compound & space group & method & remark & result & experimental value \\
\hline
VTaCSi & R3m & SevenNet-l3i5 (machine-learned potential) & without LO-TO splitting & highest-frequency Γ mode without LO–TO splitting 604 1/cm & - \\
NiFe & Pm-3m & PBE & - & net spin moment 1.73 μ_B/atom & Fe0.5Ni0.5 (alloy, Fm-3m): saturation moment per atom = 1.56 μB (single crystal, 300 K, disordered, volume magnetization) \\